First-principles data

Ti2Ta5Nb in I4/mmm, neutral Ta vacancy (next to 8 Ta), 32-atom cell, from the pure elements
functional: r²SCAN-L
remark: doubtful: it includes the strain energy of another functional's geometry
energy of formation: 2.45 eV

RuIr3 in P-6m2, Pt substituting for Ir (Pt_Ir) (next to 12 Ir), 1 out of 27
functional: WC
electronic density of states near the Fermi level (within about 0.4 eV): 1.023 states/eV per atom

SrAl2Se4 in Cccm, Ge substituting for Al (Ge_Al), 1 out of 16
functional: optPBE-vdW
total spin moment m_s of the cell: 1 μB
largest single-site spin moment (m_max): 0.159 μB

Ba2MgP2 (100) surface in Cmc2_1, 8.9 Å thick film
functional: HSE06
valence band maximum below the vacuum level: 3.49 eV

MgIn2As2 (11-20) surface in P6_3/mmc, 8.1 Å thick film
functional: r²SCAN+rVV10+SOC
remark: doubtful: it includes the strain energy of another functional's geometry
surface energy γ: 0.75 J m-2

RuGa2 in Fddd, Co substituting for Ru, 1 in 16
functional: revPBE0
total spin moment m_s of the cell: 1 μB
largest single-site spin moment (m_max): 1.470 μB

Ba3Ta2TiO9 in P-3m1, neutral Ti-on-Ta antisite, 45-atom cell
functional: TASK
electronic density of states near the Fermi level (within about 0.4 eV): 0.253 states/eV per atom

ScAuSn, (10-10)-oriented film, film thickness ~8 Å, plane indexed on the ordered lattice
functional: PBEsol
electronic density of states near the Fermi level (within about 0.2 eV): 0.681 states/eV per atom

Cu3ZnAl2 (001) surface in Imma, 12.5 Å thick film
functional: PET-OMAD-S (machine-learned potential)
surface energy γ: 0.97 J m-2

YAlC in Cmcm, (110) surface, 13.0 Å film
functional: HSE06
calculated band gap E_g: 0.00 eV

Al3In5P8 in C2/m
functional: optB88-vdW
electronic density of states near the Fermi level (within about 0.4 eV): 0.291 states/eV per atom

In5AlP5Sb in P3m1, neutral Al vacancy, 48-atom cell
functional: r²SCAN
remark: doubtful: the moment doesn't fit the electron count, so bands are partly filled on this k-mesh
total spin moment m_s of the cell: 1.444 μB
largest single-site spin moment (m_max): 0.372 μB